Calculated properties

HSE06 + spin-orbit coupling gives n-type conduction in ScRb3Cl6 (space group Fm-3m, No. 225) a Seebeck coefficient at 900 K (doping 1e+18 per cm³) of -807 μV/K, a Seebeck coefficient at 900 K (doping 1e+19 per cm³) of -609 μV/K, a Seebeck coefficient at 900 K (doping 1e+20 per cm³) of -410 μV/K and a Seebeck coefficient at 900 K (doping 1e+21 per cm³) of -210 μV/K. HSE06 + spin-orbit coupling predicts that n-type conduction in PtMgBi2O6 (space group P21/c, No. 14) has a Seebeck coefficient at 900 K (doping 1e+18 per cm³) of -702 μV/K, a Seebeck coefficient at 900 K (doping 1e+19 per cm³) of -504 μV/K, a Seebeck coefficient at 900 K (doping 1e+20 per cm³) of -309 μV/K and a Seebeck coefficient at 900 K (doping 1e+21 per cm³) of -132 μV/K. r²SCAN + spin-orbit coupling predicts that n-type conduction in dirhodium trisulfate (Rh2(SO4)3) (space group R-3, No. 148) (remark: The electrons are so heavy that they may hop rather than move in bands, which the calculation assumes) has a Seebeck coefficient at 900 K (doping 1e+18 per cm³) of -817 μV/K, a Seebeck coefficient at 900 K (doping 1e+19 per cm³) of -619 μV/K, a Seebeck coefficient at 900 K (doping 1e+20 per cm³) of -420 μV/K and a Seebeck coefficient at 900 K (doping 1e+21 per cm³) of -220 μV/K. HSE06 + spin-orbit coupling gives n-type conduction in Ga5AgSe4S4 (space group P-42m, No. 111) a Seebeck coefficient at 900 K (doping 1e+18 per cm³) of -467 μV/K, a Seebeck coefficient at 900 K (doping 1e+19 per cm³) of -277 μV/K and a Seebeck coefficient at 900 K (doping 1e+20 per cm³) of -145 μV/K. r²SCAN + spin-orbit coupling gives n-type conduction in BaSeS2 (space group P-421m, No. 113) a Seebeck coefficient at 900 K (doping 1e+18 per cm³) of -663 μV/K, a Seebeck coefficient at 900 K (doping 1e+19 per cm³) of -466 μV/K, a Seebeck coefficient at 900 K (doping 1e+20 per cm³) of -279 μV/K and a Seebeck coefficient at 900 K (doping 1e+21 per cm³) of -138 μV/K. r²SCAN + spin-orbit coupling predicts that n-type conduction in kesterite-type ZnAg2GeSe4 (remark: The undoped crystal's own electrons and holes change the coefficient by 10 μV/K or more up to 10¹⁸ per cm³ at 900 K, and the second set's often at heavier doping and lower temperature too. Those values hang on the gap, and on giving electrons and holes the same relaxation time. r2SCAN usually makes a gap too narrow. HSE06 gives these bands a gap of 1.23 eV) has a Seebeck coefficient at 900 K (doping 1e+18 per cm³) of -314 μV/K, a Seebeck coefficient at 900 K (doping 1e+19 per cm³) of -179 μV/K and a Seebeck coefficient at 900 K (doping 1e+20 per cm³) of -81 μV/K. r²SCAN + spin-orbit coupling predicts that p-type carriers in SnAg2BaSeS3 (space group P1, No. 1) (remark: The undoped crystal's own electrons and holes change the coefficient by 10 μV/K or more up to 10¹⁸ per cm³ at 900 K, and the second set's often at heavier doping and lower temperature too. Those values hang on the gap, and on giving electrons and holes the same relaxation time. r2SCAN usually makes a gap too narrow. HSE06 gives these bands a gap of 1.21 eV) has a Seebeck coefficient at 900 K (doping 1e+18 per cm³) of 332 μV/K, a Seebeck coefficient at 900 K (doping 1e+19 per cm³) of 344 μV/K and a Seebeck coefficient at 900 K (doping 1e+20 per cm³) of 166 μV/K. r²SCAN + spin-orbit coupling predicts that n-type conduction in Li3Cs2I5 (space group C2/m, No. 12) has a Seebeck coefficient at 900 K (doping 1e+18 per cm³) of -605 μV/K, a Seebeck coefficient at 900 K (doping 1e+19 per cm³) of -408 μV/K, a Seebeck coefficient at 900 K (doping 1e+20 per cm³) of -215 μV/K and a Seebeck coefficient at 900 K (doping 1e+21 per cm³) of -70 μV/K. r²SCAN + spin-orbit coupling gives holes in ReO2F3 (space group P21/c) (remark: The holes are so heavy that they may hop rather than move in bands, which the calculation assumes) a Seebeck coefficient at 900 K (doping 1e+18 per cm³) of 886 μV/K, a Seebeck coefficient at 900 K (doping 1e+19 per cm³) of 688 μV/K, a Seebeck coefficient at 900 K (doping 1e+20 per cm³) of 490 μV/K and a Seebeck coefficient at 900 K (doping 1e+21 per cm³) of 290 μV/K. r²SCAN + spin-orbit coupling gives n-type conduction in magnesium metasilicate post-perovskite (space group Cmcm, No. 63) a Seebeck coefficient at 900 K (doping 1e+18 per cm³) of -520 μV/K, a Seebeck coefficient at 900 K (doping 1e+19 per cm³) of -324 μV/K and a Seebeck coefficient at 900 K (doping 1e+20 per cm³) of -145 μV/K. r²SCAN + spin-orbit coupling gives p-type carriers in Zr2LaF11 (space group Ibam, No. 72) (remark: The holes are so heavy that they may hop rather than move in bands, which the calculation assumes) a Seebeck coefficient at 900 K (doping 1e+18 per cm³) of 859 μV/K, a Seebeck coefficient at 900 K (doping 1e+19 per cm³) of 661 μV/K, a Seebeck coefficient at 900 K (doping 1e+20 per cm³) of 463 μV/K and a Seebeck coefficient at 900 K (doping 1e+21 per cm³) of 266 μV/K. r²SCAN + spin-orbit coupling gives n-type conduction in TaAlBaO5 (space group C2/c, No. 15) a Seebeck coefficient at 900 K (doping 1e+18 per cm³) of -791 μV/K, a Seebeck coefficient at 900 K (doping 1e+19 per cm³) of -592 μV/K, a Seebeck coefficient at 900 K (doping 1e+20 per cm³) of -394 μV/K and a Seebeck coefficient at 900 K (doping 1e+21 per cm³) of -193 μV/K. HSE06 + spin-orbit coupling gives holes in Na2CO3 (space group C2/m) a Seebeck coefficient at 900 K (doping 1e+18 per cm³) of 812 μV/K, a Seebeck coefficient at 900 K (doping 1e+19 per cm³) of 613 μV/K, a Seebeck coefficient at 900 K (doping 1e+20 per cm³) of 415 μV/K and a Seebeck coefficient at 900 K (doping 1e+21 per cm³) of 219 μV/K. r²SCAN + spin-orbit coupling gives holes in Ca3VN3 (space group Cmcm) (remark: The undoped crystal's own electrons and holes change the coefficient by 10 μV/K or more up to 10¹⁹ per cm³ at 900 K, and the second set's often at heavier doping and lower temperature too. Those values hang on the gap, and on giving electrons and holes the same relaxation time. r2SCAN usually makes a gap too narrow. HSE06 gives these bands a gap of 1.89 eV) a Seebeck coefficient at 900 K (doping 1e+18 per cm³) of 305 μV/K, a Seebeck coefficient at 900 K (doping 1e+19 per cm³) of 575 μV/K, a Seebeck coefficient at 900 K (doping 1e+20 per cm³) of 393 μV/K and a Seebeck coefficient at 900 K (doping 1e+21 per cm³) of 189 μV/K. r²SCAN + spin-orbit coupling predicts that p-type carriers in Al4Y2Sr6O15 (space group C2, No. 5) (remark: The holes are so heavy that they may hop rather than move in bands, which the calculation assumes) has a Seebeck coefficient at 900 K (doping 1e+18 per cm³) of 848 μV/K, a Seebeck coefficient at 900 K (doping 1e+19 per cm³) of 650 μV/K, a Seebeck coefficient at 900 K (doping 1e+20 per cm³) of 452 μV/K and a Seebeck coefficient at 900 K (doping 1e+21 per cm³) of 256 μV/K. HSE06 + spin-orbit coupling gives electrons in In2SnTe (space group I-42d) a Seebeck coefficient at 900 K (doping 1e+18 per cm³) of -121 μV/K and a Seebeck coefficient at 900 K (doping 1e+19 per cm³) of -104 μV/K. HSE06 + spin-orbit coupling gives holes in BaZnOTe (space group P63mc) a Seebeck coefficient at 900 K (doping 1e+18 per cm³) of 556 μV/K, a Seebeck coefficient at 900 K (doping 1e+19 per cm³) of 359 μV/K, a Seebeck coefficient at 900 K (doping 1e+20 per cm³) of 179 μV/K and a Seebeck coefficient at 900 K (doping 1e+21 per cm³) of 69 μV/K. HSE06 + spin-orbit coupling gives n-type conduction in AgYCaSe3 (space group P21/m, No. 11) a Seebeck coefficient at 900 K (doping 1e+18 per cm³) of -556 μV/K, a Seebeck coefficient at 900 K (doping 1e+19 per cm³) of -359 μV/K and a Seebeck coefficient at 900 K (doping 1e+20 per cm³) of -172 μV/K. r²SCAN + spin-orbit coupling predicts that p-type carriers in GaCsS2-mC16 has a Seebeck coefficient at 900 K (doping 1e+18 per cm³) of 808 μV/K, a Seebeck coefficient at 900 K (doping 1e+19 per cm³) of 609 μV/K, a Seebeck coefficient at 900 K (doping 1e+20 per cm³) of 412 μV/K and a Seebeck coefficient at 900 K (doping 1e+21 per cm³) of 220 μV/K. r²SCAN + spin-orbit coupling predicts that p-type carriers in Ga2Ir (space group Cmcm, No. 63) (remark: The undoped crystal's own electrons and holes change the coefficient by 10 μV/K or more up to 10²¹ per cm³ at 300 K, up to 10²¹ at 600 K and up to 10²¹ at 900 K, and the second set's often at heavier doping and lower temperature too. Those values hang on the overlap, and on giving electrons and holes the same relaxation time. HSE06 gives these bands no gap) has a Seebeck coefficient at 900 K (doping 1e+18 per cm³) of 4 μV/K, a Seebeck coefficient at 900 K (doping 1e+19 per cm³) of 4 μV/K, a Seebeck coefficient at 900 K (doping 1e+20 per cm³) of 4 μV/K and a Seebeck coefficient at 900 K (doping 1e+21 per cm³) of 1 μV/K. r²SCAN + spin-orbit coupling gives electrons in BaMgPF (space group P4/nmm) a Seebeck coefficient at 900 K (doping 1e+18 per cm³) of -570 μV/K, a Seebeck coefficient at 900 K (doping 1e+19 per cm³) of -374 μV/K, a Seebeck coefficient at 900 K (doping 1e+20 per cm³) of -190 μV/K and a Seebeck coefficient at 900 K (doping 1e+21 per cm³) of -73 μV/K. r²SCAN + spin-orbit coupling gives p-type carriers in AlCuLa2S5 (space group Cmc21, No. 36) a Seebeck coefficient at 900 K (doping 1e+18 per cm³) of 702 μV/K, a Seebeck coefficient at 900 K (doping 1e+19 per cm³) of 508 μV/K, a Seebeck coefficient at 900 K (doping 1e+20 per cm³) of 314 μV/K and a Seebeck coefficient at 900 K (doping 1e+21 per cm³) of 147 μV/K. HSE06 + spin-orbit coupling gives n-type conduction in Hg3AsS4Cl (space group P63mc, No. 186) a Seebeck coefficient at 900 K (doping 1e+18 per cm³) of -558 μV/K, a Seebeck coefficient at 900 K (doping 1e+19 per cm³) of -360 μV/K and a Seebeck coefficient at 900 K (doping 1e+20 per cm³) of -171 μV/K. r²SCAN + spin-orbit coupling gives p-type carriers in C5H4Cl2Cu3N3 (space group P21/m, No. 11) (remark: The undoped crystal's own electrons and holes change the coefficient by 10 μV/K or more up to 10¹⁸ per cm³ at 600 K and up to 10²⁰ at 900 K, and the second set's often at heavier doping and lower temperature too. Those values, of which some even have their sign reversed, hang on the gap, and on giving electrons and holes the same relaxation time. r2SCAN usually makes a gap too narrow. HSE06 gives these bands a gap of 2.11 eV; The holes are so heavy that they may hop rather than move in bands, which the calculation assumes) a Seebeck coefficient at 900 K (doping 1e+18 per cm³) of -430 μV/K, a Seebeck coefficient at 900 K (doping 1e+19 per cm³) of -191 μV/K, a Seebeck coefficient at 900 K (doping 1e+20 per cm³) of 380 μV/K and a Seebeck coefficient at 900 K (doping 1e+21 per cm³) of 211 μV/K.